Computed values

1. KScHfTiO6 [F-43m]: DFT-LDA hole eff. mass (directional harmonic avg.) 1.019 m0
2. Ba₂SrI₆ [P-62m], -0.8% uniaxial strain along [11-20]: vdW-DF-cx volume 39.0 Å3/atom
3. C₄H₃Cl₂NS [P2₁/c], at 1.5 GPa: r²SCAN+D3(BJ) (remark: without LO-TO splitting) ω_max(Γ) 3249 cm-1
4. PdGeSi [P4/nmm]: r²SCAN ρ 6.844 g/cm³, average distance from each atom to its closest neighbor 2.521 Å, unit cell dimension a 4.245 Å, unit cell dimension c 5.578 Å, average Ge-site bond length (4 nearest neighbors) 2.603 Å